With PBE, we obtain for Hf6ZrMoN4 [Imm2] a calculated band gap of 0.00 eV.
Calculations on a (100)-oriented surface of GeTiO4 [P-421m] (9.1 Å slab) with PBE yield a VBM depth below vacuum of 7.86 eV.
With HSE06@PBE, we obtain for ferroelectric LiNbO3 [R3c] a calculated smallest direct gap of 5.482 eV. Experiment gives it a smallest direct gap of 4.3 eV (single crystal, 298 K, direct transition).
Calculations on a (100)-oriented surface of InAl2Sb3 [I-4m2] (4.4 Å slab) with r2SCAN+D4 (remark: doubtful: it includes the strain energy of another functional's geometry) yield a γ_surf of 0.55 J/m2.
With PBEsol, we obtain for a (11-20)-oriented surface of TiMoC [P3m1] (7.5 Å slab) a γ_surf of 3.28 J/m2.
With LDA, we obtain for phosphorus substituting for carbon (P_{C}) in Al2CS [R3m] (-2% biaxial strain in the (0001) plane (indexed on the ordered cell), 1 in 7) a calculated largest energy gap near the Fermi level of 0.670 eV and a calculated energy gap between occupied and unoccupied states of 0.000 eV.
Calculations on a neutral missing phosphorus atom (v_{P}) (6-fold site) in P4Te3 [R-3m] (28-atom cell, Te-rich growth conditions) with PBE+D3(BJ) yield an E_form of -0.14 eV.
With r2SCAN, we obtain for germanium substituting for silicon (Ge_{Si}) in ditantalum silicide [Ibam] (-1% (100) epitaxial strain, dopant fraction 1/8) an average DOS within approximately ±0.4 eV of the Fermi level of 0.521 states/eV per atom.
With PBE+D3(BJ), we obtain for a neutral missing sulfur atom (v_{S}) in titanium disulfide [P-3m1] (supercell size: 27 atoms) a mean outward relaxation of the nearest neighbours around the defect of 0.291 Å and a max. displacement of host atoms of 0.291 Å.
Calculations on a neutral native tellurium interstitial (Te_{i}) in Li2Sr2CTe [Pmn21] (pure-element reservoirs, 24-atom supercell) with revPBE (remark: doubtful: it includes the strain energy of another functional's geometry) yield an E_form of -0.06 eV.
Calculations on carbon substituting for nitrogen (C_{N}) (site 8 of 8) in GaAlN2 [P3m1] (12.5% C substitution) with PBEsol+SOC yield a calculated largest energy gap near the Fermi level of 1.145 eV and a calculated energy gap between occupied and unoccupied states of 0.000 eV.
With LDA, we obtain for Ga2BSb3 [Cc] a mass density of 6.014 g/cm3, a mean nearest-neighbour (NN) spacing of 2.378 Å, a lattice parameter a of 7.030 Å, a b-axis lattice constant of 12.26 Å, a length of lattice vector c of 6.979 Å and a ∠(a, c) of the conventional cell of 108.8 degrees.